gaseous FeO(OH)2, name: dihydroxooxoiron by binary-encounter-Bethe (BEB) theory on G0W0 levels//ωB97X-D3(BJ) (remark: not checked against measurements) => maximum total electron-impact ionization cross section 9.13 Å², electron energy E_max at peak ionization cross section 102 eV